Calculated properties

non-crystalline InGaZnO4, O atom (bonded to 1 In, 2 Ga and 1 Zn; 2.67 Å from the defect) at an O vacancy holding two H (charge +2; as one H on metal and a hydroxyl; the missing O was bonded to 1 In, 1 Ga and 1 Zn; nearest metals Zn at 1.9 Å, Ga at 2.0 Å, In at 2.5 Å, Ga at 2.7 Å and Ga at 3.1 Å); LAK on r²SCAN geometries (remark: such values missed their lab check; a learned potential made the glass; the sign means little, as η is near 1); ¹⁷O NMR quadrupolar coupling parameter C_Q 1.71 MHz